According to HISS, an In dangling bond (back-bonded to two As and one O) near the HfO2/In-terminated InAs(001) interface (d = 0.2 Å into InAs, measured from interface 1 (HfO2 on the upper, cation-terminated (001) face of InAs)) (remark: one site in one model; one charge is only metastable; the same calculation in HSE06 failed its lab check on Si and SiC) has a transition level above valence band of InAs (+1/0) of 1.19 eV, a transition level above valence band of InAs (+1/-1) of 1.21 eV and a transition level above valence band of InAs (0/-1) of 1.23 eV.
According to r2SCAN, In on As's site near the interface of Al2O3 on In-terminated InAs(001) (5.1 Å into the InAs from interface 1, the upper cation-terminated (001) face of InAs against Al2O3, at a site bonded to 4 In) (remark: one site in one model; one charge is only metastable; the same calculation in HSE06 missed its lab check) has a transition level above valence band of InAs (-1/-2) of 0.71 eV.